Calculated properties

C16H13BrN2O3 in Cc by r2SCAN+SOC => valence spin splitting 3 meV, conduction spin splitting 0.00 meV
InPt4B in No. 15 by DFT-r2SCAN => permittivity at 633 nm (ε1) -4.1, permittivity at 633 nm (ε2) 15
Fe5Si3 in Cmmm by DFT-r2SCAN => nearest neighbours (Fe–Si) 2.35 Å, nearest neighbours (Fe–Fe) 2.39 Å
monoclinic niobium ditelluride in No. 12 by r2SCAN+rVV10 => mean Bader basin volume (Nb) 15.6 Å³, mean Bader basin volume (Te) 32.2 Å³